SevenNet-0 (machine-learned potential) run on Ir4Mg3V [No. 166] finished: minimum optical phonon frequency ω_min at the Γ point (imaginary modes negative) = 65.07 cm⁻¹
PET-OMAD-S+D3(BJ) (machine-learned potential) run on As4Ca [No. 14] finished: minimum optical phonon frequency ω_min at the Γ point (imaginary modes negative) = 32.28 cm⁻¹
MACE-MPA-0 (machine-learned potential) run on Al2BN2P [No. 156] finished: minimum optical phonon frequency ω_min at the Γ point (imaginary modes negative) = -288.5 cm⁻¹
PBEsol run on MnO6RaTe [No. 149] finished: minimum optical phonon frequency ω_min at the Γ point (imaginary modes negative) = 79.57 cm⁻¹
PET-OMat-S (machine-learned potential) run on Ca6Y2O [Fm-3m] finished: minimum optical phonon frequency ω_min at the Γ point (imaginary modes negative) = 70.11 cm⁻¹
CHGNet 0.3.0 (machine-learned potential) run on Ge2Ir2U [No. 139], +2% biaxial strain in the (001) plane (remark: not the ground state) finished: minimum optical phonon frequency ω_min at the Γ point (imaginary modes negative) = -35.74 cm⁻¹
SevenNet-0 (machine-learned potential) run on In4OP4Zn [No. 160] finished: minimum optical phonon frequency ω_min at the Γ point (imaginary modes negative) = -104.5 cm⁻¹
PBEsol run on Bi2LaNi [No. 129] finished: minimum optical phonon frequency ω_min at the Γ point (imaginary modes negative) = -45.23 cm⁻¹
Tersoff (force field) run on Ge3Si [No. 11], +2% biaxial strain in the (001) plane finished: minimum optical phonon frequency ω_min at the Γ point (imaginary modes negative) = 106.2 cm⁻¹
PBEsol run on Al3Hf2Ru [No. 194] finished: minimum optical phonon frequency ω_min at the Γ point (imaginary modes negative) = 73.93 cm⁻¹
MACE-MPA-0 (machine-learned potential) run on Ti2ScN [P63/mmc] finished: minimum optical phonon frequency ω_min at the Γ point (imaginary modes negative) = 43.93 cm⁻¹
SevenNet-l3i5 (machine-learned potential) run on MgAu5P [P4/mmm] finished: minimum optical phonon frequency ω_min at the Γ point (imaginary modes negative) = -56.12 cm⁻¹
PBEsol run on AgCsS3 [No. 15] finished: minimum optical phonon frequency ω_min at the Γ point (imaginary modes negative) = 32.66 cm⁻¹
PET-OMat-S (machine-learned potential) run on Pd3Sc2Y [No. 123] finished: minimum optical phonon frequency ω_min at the Γ point (imaginary modes negative) = 62.25 cm⁻¹
MEAM (force field) run on Fe4Mn3 [No. 139] finished: minimum optical phonon frequency ω_min at the Γ point (imaginary modes negative) = 113.3 cm⁻¹
MACE-MPA-0 (machine-learned potential) run on Nb7Sn [No. 139] finished: minimum optical phonon frequency ω_min at the Γ point (imaginary modes negative) = 104.6 cm⁻¹
PBEsol run on GaPdSc [No. 187] finished: minimum optical phonon frequency ω_min at the Γ point (imaginary modes negative) = 100.7 cm⁻¹
MACE-MPA-0 (machine-learned potential) run on CrTi5 [No. 65] finished: minimum optical phonon frequency ω_min at the Γ point (imaginary modes negative) = 92.74 cm⁻¹
PET-OMat-S (machine-learned potential) run on AlCFe2Pt [No. 123] finished: minimum optical phonon frequency ω_min at the Γ point (imaginary modes negative) = 45.30 cm⁻¹
r2SCAN run on Gd6As2P3Te [C2/m] finished: minimum optical phonon frequency ω_min at the Γ point (imaginary modes negative) = 63.65 cm⁻¹
rVV10 run on C4H11NO2Te [No. 31], at 1.5 GPa finished: minimum optical phonon frequency ω_min at the Γ point (imaginary modes negative) = 50.12 cm⁻¹
PET-OMat-S (machine-learned potential) run on Mn3V5 [No. 123] finished: minimum optical phonon frequency ω_min at the Γ point (imaginary modes negative) = 97.72 cm⁻¹
MACE-MPA-0 (machine-learned potential) run on N7Ru5VZr [No. 160] finished: minimum optical phonon frequency ω_min at the Γ point (imaginary modes negative) = -90.44 cm⁻¹
PET-OMAD-S (machine-learned potential) run on Ag2In2STe3 [No. 5] finished: minimum optical phonon frequency ω_min at the Γ point (imaginary modes negative) = 28.92 cm⁻¹
MACE-MPA-0 (machine-learned potential) run on Al2PtTi6 [No. 189] finished: minimum optical phonon frequency ω_min at the Γ point (imaginary modes negative) = 96.95 cm⁻¹
PBEsol run on AsPSr2Zn [No. 36] finished: minimum optical phonon frequency ω_min at the Γ point (imaginary modes negative) = 76.15 cm⁻¹
PET-OMat-S (machine-learned potential) run on TaGeSb [P4/nmm] finished: minimum optical phonon frequency ω_min at the Γ point (imaginary modes negative) = 92.69 cm⁻¹
PET-OMat-S (machine-learned potential) run on WTi2SiC4 [P3m1] finished: minimum optical phonon frequency ω_min at the Γ point (imaginary modes negative) = 82.20 cm⁻¹
MACE-MPA-0 (machine-learned potential) run on CoIr2MoSi3Zr2 [No. 38] finished: minimum optical phonon frequency ω_min at the Γ point (imaginary modes negative) = 103.6 cm⁻¹
MACE-MPA-0 (machine-learned potential) run on CoPd2Si4Ti2 [No. 164] finished: minimum optical phonon frequency ω_min at the Γ point (imaginary modes negative) = 49.98 cm⁻¹
optB88-vdW run on hcp Cd [No. 194] (remark: doubtful: it relaxed to a cell whose proportions differ from the given one's by over 8%) finished: minimum optical phonon frequency ω_min at the Γ point (imaginary modes negative) = 45.88 cm⁻¹
PBEsol run on Ba2GaNbO6 [P4/mmm], -0.8% uniaxial strain along [100] finished: minimum optical phonon frequency ω_min at the Γ point (imaginary modes negative) = -94.47 cm⁻¹